Computed values

r2SCAN+rVV10 gives the band of the Si-O stretch of OH bonded to Si (mixed with the motion of the slab's own bonds; the lower in wavenumber of 2 such; one mode per cell) at the reacting site before the step O-H* + SiCl4 → O-SiCl3* + HCl on amorphous SiO2 with 4.1 OH per nm² (1.5 nm² cell) (remark: one small patch, and a learned potential made the glass; less sure, as it couples to atoms that were held) a share of the named motion in the band of 60 %. r2SCAN+rVV10 predicts that the band of the bend of OH bonded to Si (mixed with the motion of the slab's own bonds; 2 modes per cell) at the reacting site before the step O-H* + Hf(NEtMe)4 → O-Hf(NEtMe)3* + HNEtMe on Si(100)-(2×1), with one OH and one H on each dimer, and every OH on the same side of the row (1.2 nm² cell) has a share of the named motion in the band of 74 %. r2SCAN+rVV10 predicts that the band of the bend of NH bonded to two Si (mixed with the wag of NH2 bonded to Si; torsion of NH2 bonded to Si; the 3rd highest in wavenumber of 3 such; one mode per cell) at the reacting site after the step Mo(CO)6 → Mo(CO)5* + CO on β-Si3N4(0001) with 6.0 NH2/nm² and 6.0 NH/nm² (cell area 1.5 nm²) (remark: the product may have lower forms) has a share of the named motion in the band of 48 %.